First-principles data

Task: estimate the r2SCAN+SOC result for electrons in the conduction band of beta-lithium metatitanate (C2/c, #15).
Answer: peak τ-scaled power factor σS²/τ at 600 K 23 ×10¹⁰ W/(m K² s)